compound  symmetry  theory  remark  ΔHf [eV atom⁻¹]
MoTi2VSi8  P4/mmm  DFT-r2SCAN  doubtful: it includes the strain energy of another functional's geometry  -0.37
FeVB  P-62m  DFT-PBEsol  -  -0.64